monoclinic ordered Ga₀.₇₅Al₀.₂₅As (Pm) by PBEsol → shortest As–X distance (X in the first shell) 2.454 angstrom, largest As–ligand distance in the first coordination shell 2.473 angstrom
monoclinic Nb₃AsP₂ (C2), biaxially strained by +0.8% in the (100) plane by r2SCAN (remark: doubtful: the k-mesh, or the interpolation on it, may be too coarse) → shortest As–X distance (X in the first shell) 2.588 angstrom
monoclinic B₂NAs (Pm) by r2SCAN → shortest As–X distance (X in the first shell) 1.933 angstrom, largest As–ligand distance in the first coordination shell 2.287 angstrom
monoclinic ordered InP₀.₆As₀.₄ (Cm) by r2SCAN → shortest As–X distance (X in the first shell) 2.626 angstrom, largest As–ligand distance in the first coordination shell 2.640 angstrom
monoclinic NbAs₂ (C2/m) by PBEsol → shortest As–X distance (X in the first shell) 2.452 angstrom, largest As–ligand distance in the first coordination shell 3.046 angstrom
monoclinic In₄Al₂As₅Sb (Cm) by r2SCAN → shortest As–X distance (X in the first shell) 2.440 angstrom, largest As–ligand distance in the first coordination shell 2.672 angstrom
WAs2 (C2/m) by PBE → shortest As–X distance (X in the first shell) 2.470 angstrom, largest As–ligand distance in the first coordination shell 2.985 angstrom
monoclinic In₂B₂N₃As (Cm) by PBE → shortest As–X distance (X in the first shell) 2.146 angstrom, largest As–ligand distance in the first coordination shell 2.149 angstrom